| Formula | Symmetry | Case | Functional | Remark | Result |
|---|---|---|---|---|---|
| Hf4GaSnN2 | P-6m2 | neutral Ga-on-Hf antisite (site 1 of 2), 32-atom cell | DFT-PBEsol | - | mean density of states in a window of roughly ±0.4 eV centred on E_F 0.369 states/eV per atom |
| hexagonal Pt2Sn3 intermetallic | P63/mmc | - | AM05 | - | mean density of states in a window of roughly ±0.4 eV centred on E_F 0.339 states/eV per atom |
| rhombohedral lanthanum titanium trioxide | R-3c | fluorine replacing oxygen, on 1 of 18 sublattice sites | MS1 | - | mean density of states in a window of roughly ±0.4 eV centred on E_F 0.549 states/eV per atom |
| orthorhombic SnGe5 (tin germanide) | Pmm2 | neutral germanium vacancy defect (site 7 of 7), supercell of 24 atoms | DFT-HSE06 | - | mean density of states in a window of roughly ±0.4 eV centred on E_F 0.217 states/eV per atom |
| rhombohedral Zn3InFeO6 (zinc indium iron oxide) | R3m | - | DFT-HSE06 | not the ground state | mean density of states in a window of roughly ±0.4 eV centred on E_F 0.000 states/eV per atom; highest spin moment of any atom 4.064 μB |
| orthorhombic Ba2Mg6SiGe2 | Amm2 | - | LAK | - | mean density of states in a window of roughly ±0.4 eV centred on E_F 0.332 states/eV per atom; ΔH_mix relative to Ba2Mg6Ge3 (P-62m) and Ba2Mg6Si3 (P-62m) 0.103 meV atom⁻¹ |
| TaMo4 | I4/mmm | neutral Ta vacancy, 25-atom cell | DFT-PBEsol | - | mean density of states in a window of roughly ±0.4 eV centred on E_F 0.653 states/eV per atom |
| Sr4RhAu | P4/mmm | - | LAK | - | mean density of states in a window of roughly ±0.4 eV centred on E_F 0.370 states/eV per atom |